DFT results

formula	symmetry	system	functional	remark	result
Sn3Si7	#119	-0.5% (001) biaxial strain	r2SCAN+rVV10	-	volume 24 Å³/atom
YPdZn4	#160	-	r²SCAN	without LO-TO splitting	highest zone-center phonon 268 cm-1
Ba2HfS2Se2	#139	+1.2% (001) biaxial strain	SG4	-	theoretical smallest direct gap 0.519 eV
Ca6ZrSe8	#225	+1.2% (111) biaxial strain	PBEsol	-	energy relative to the unstrained cell 1.946 meV/atom; mean in-plane stress, positive in tension 0.973 GPa
Ba2MgCdAu4Zn2	C222	-	MACE-MPA-0 (machine-learned potential)	-	formation energy -0.5 eV/atom
Si5C3	#121	uniaxial ε_[001] = +3%, ε_⊥ = 0	Hartree-Fock	-	theoretical band gap 6.8 eV
Ba2CuSe3	#71	-	r²SCAN	-	volume 30 Å³/atom
Hg2BrI	#101	-	HSE06+D3(BJ)	-	density of states within about 0.2 eV of the Fermi level 0.709 states/eV per atom